{"compound": "Li2Zn3Al", "space_group": "R-3m", "method": "PET-MAD-S 1.6 (machine-learned potential)", "remark": "without LO-TO splitting", "highest Γ-point phonon frequency [cm⁻¹]": 382}
{"compound": "L12 PtNi3", "space_group": "Pm-3m", "method": "r2SCAN meta-GGA", "remark": "without LO-TO splitting", "highest Γ-point phonon frequency [cm⁻¹]": 258}
{"compound": "Co3Ag3O4", "space_group": "R-3m", "method": "PET-OMat-S (machine-learned potential)", "remark": "not the ground state; without LO-TO splitting", "highest Γ-point phonon frequency [cm⁻¹]": 603}
{"compound": "GdTeSe2O", "space_group": "P4/nmm, tetragonal", "method": "r2SCAN meta-GGA", "remark": "without LO-TO splitting", "highest Γ-point phonon frequency [cm⁻¹]": 454}
{"compound": "Bi2O2Te", "space_group": "I4/mmm, tetragonal", "system": "-0.8% biaxial strain parallel to (001)", "method": "HSE06 hybrid DFT", "remark": "without LO-TO splitting", "highest Γ-point phonon frequency [cm⁻¹]": 410}
{"compound": "ordered Sn0.5Ge0.25Si0.25", "space_group": "C2, monoclinic", "system": "ε_[100] = +1.2%, uniaxial", "method": "DFT (PBEsol)", "remark": "without LO-TO splitting", "highest Γ-point phonon frequency [cm⁻¹]": 424}
{"compound": "ThNF", "space_group": "R-3m", "system": "+0.75% biaxial strain in the (0001) plane", "method": "HSE06 hybrid DFT", "remark": "without LO-TO splitting", "highest Γ-point phonon frequency [cm⁻¹]": 581}
{"compound": "MgZnPbSnSe4", "space_group": "P2/m", "method": "DFT (PBEsol)", "remark": "without LO-TO splitting", "highest Γ-point phonon frequency [cm⁻¹]": 216}
{"compound": "Ti2MoAl2", "space_group": "Amm2, orthorhombic", "method": "DFT (PBEsol)", "remark": "without LO-TO splitting", "highest Γ-point phonon frequency [cm⁻¹]": 315}
{"compound": "CaSn2S3", "space_group": "P-3m1, trigonal", "method": "DFT (PBEsol)", "remark": "without LO-TO splitting", "highest Γ-point phonon frequency [cm⁻¹]": 255}
{"compound": "Zn3PdAg", "space_group": "C2/c, monoclinic", "system": "P = 5 GPa", "method": "r2SCAN meta-GGA", "remark": "without LO-TO splitting", "highest Γ-point phonon frequency [cm⁻¹]": 226}
{"compound": "SrIn2H2", "space_group": "P-3m1", "method": "PET-OMat-S (machine-learned potential)", "remark": "without LO-TO splitting", "highest Γ-point phonon frequency [cm⁻¹]": 1077}